Simulation summary

## CaPt₄Si₂ (P4₂/mnm)
r2SCAN results
density of states at the Fermi energy including spin-orbit interaction: 0.43 per eV per atom
cohesive energy including spin-orbit coupling: 5.46 eV atom⁻¹

## holmium tritelluride (Cmcm)
r2SCAN+rVV10 results
density of states at the Fermi energy including spin-orbit interaction: 0.24 per eV per atom

## Hf₁₀NbAlSb₄ (I422)
r2SCAN results
density of states at the Fermi energy including spin-orbit interaction: 0.77 per eV per atom

## Hf₃FeGe₃ (C2/m)
r2SCAN results
density of states at the Fermi energy including spin-orbit interaction: 0.39 per eV per atom